r2SCAN meta-GGA predicts that VBO4 (I-4, tetragonal) has a percent change of axes for 1 percent of volume (a) of 0.47 and a percent change of axes for 1 percent of volume (c) of 0.05. r2SCAN meta-GGA gives Pd2Al (Pnma, orthorhombic) a percent change of axes for 1 percent of volume (a) of 0.42, a percent change of axes for 1 percent of volume (b) of 0.24 and a percent change of axes for 1 percent of volume (c) of 0.34. r2SCAN meta-GGA predicts that Y2B3C2 (Cmmm) has a percent change of axes for 1 percent of volume (a) of 0.39, a percent change of axes for 1 percent of volume (b) of 0.24 and a percent change of axes for 1 percent of volume (c) of 0.37. r2SCAN meta-GGA gives Hf2Ge (I4/mcm, tetragonal) a percent change of axes for 1 percent of volume (a) of 0.33 and a percent change of axes for 1 percent of volume (c) of 0.33. r2SCAN meta-GGA gives orthorhombic CoTe2 (Pnnm) a percent change of axes for 1 percent of volume (a) of 0.29, a percent change of axes for 1 percent of volume (b) of 0.35 and a percent change of axes for 1 percent of volume (c) of 0.36. r2SCAN meta-GGA predicts that eta-Ta2N3 (Pnma, orthorhombic) has a percent change of axes for 1 percent of volume (a) of 0.27, a percent change of axes for 1 percent of volume (b) of 0.30 and a percent change of axes for 1 percent of volume (c) of 0.43. r2SCAN meta-GGA predicts that K2Pd3S4 (Fddd, orthorhombic) has a percent change of axes for 1 percent of volume (a) of 0.09, a percent change of axes for 1 percent of volume (b) of 0.24 and a percent change of axes for 1 percent of volume (c) of 0.67. r2SCAN meta-GGA predicts that TaRhGe (Pnma, orthorhombic) has a percent change of axes for 1 percent of volume (a) of 0.37, a percent change of axes for 1 percent of volume (b) of 0.34 and a percent change of axes for 1 percent of volume (c) of 0.30. r2SCAN meta-GGA gives V3PN (Cmcm) a percent change of axes for 1 percent of volume (a) of 0.32, a percent change of axes for 1 percent of volume (b) of 0.47 and a percent change of axes for 1 percent of volume (c) of 0.21. r2SCAN meta-GGA gives Sr2Rh5B4 (Fmmm) a percent change of axes for 1 percent of volume (a) of 0.31, a percent change of axes for 1 percent of volume (b) of 0.44 and a percent change of axes for 1 percent of volume (c) of 0.25. r2SCAN meta-GGA predicts that wurtsalt ZnZrN2 (P3m1, trigonal) has a percent change of axes for 1 percent of volume (a) of 0.32 and a percent change of axes for 1 percent of volume (c) of 0.37. r2SCAN+rVV10 predicts that Mg3Se2S (Cc, monoclinic) has a percent change of axes for 1 percent of volume (a) of 0.33, a percent change of axes for 1 percent of volume (b) of 0.34 and a percent change of axes for 1 percent of volume (c) of 0.33. r2SCAN meta-GGA predicts that Zn4InGaO7 (P6_3/mmc, hexagonal) has a percent change of axes for 1 percent of volume (a) of 0.34 and a percent change of axes for 1 percent of volume (c) of 0.33. r2SCAN+rVV10 predicts that CuZn2GaTe4 (I-42m, tetragonal) has a percent change of axes for 1 percent of volume (a) of 0.34 and a percent change of axes for 1 percent of volume (c) of 0.33. r2SCAN meta-GGA predicts that Sc2C (P-3m1) has a percent change of axes for 1 percent of volume (a) of 0.27 and a percent change of axes for 1 percent of volume (c) of 0.45. r2SCAN meta-GGA gives monoclinic Nb6C5 (C2/m) a percent change of axes for 1 percent of volume (a) of 0.35, a percent change of axes for 1 percent of volume (b) of 0.33 and a percent change of axes for 1 percent of volume (c) of 0.33. r2SCAN meta-GGA predicts that Sc2Au2Sn (P4/mbm, tetragonal) has a percent change of axes for 1 percent of volume (a) of 0.29 and a percent change of axes for 1 percent of volume (c) of 0.42. r2SCAN meta-GGA gives TaRu3 (I4/mmm, tetragonal) a percent change of axes for 1 percent of volume (a) of 0.31 and a percent change of axes for 1 percent of volume (c) of 0.38. r2SCAN meta-GGA predicts that Fe5B2P (I4/mcm) has a percent change of axes for 1 percent of volume (a) of 0.31 and a percent change of axes for 1 percent of volume (c) of 0.38. r2SCAN meta-GGA gives scheelite-type barium molybdate a percent change of axes for 1 percent of volume (a) of 0.29 and a percent change of axes for 1 percent of volume (c) of 0.43. r2SCAN meta-GGA gives Ba5Gd8Zn4O21 (I4/m) a percent change of axes for 1 percent of volume (a) of 0.36 and a percent change of axes for 1 percent of volume (c) of 0.28. r2SCAN meta-GGA predicts that Sr3InRhO6 (R-3c, rhombohedral) has a percent change of axes for 1 percent of volume (a) of 0.37 and a percent change of axes for 1 percent of volume (c) of 0.26. r2SCAN meta-GGA predicts that lithium niobite (LiNbO2) has a percent change of axes for 1 percent of volume (a) of 0.24 and a percent change of axes for 1 percent of volume (c) of 0.52. r2SCAN meta-GGA gives Ba6Mg7F26 (Immm, orthorhombic) a percent change of axes for 1 percent of volume (a) of 0.21, a percent change of axes for 1 percent of volume (b) of 0.26 and a percent change of axes for 1 percent of volume (c) of 0.53.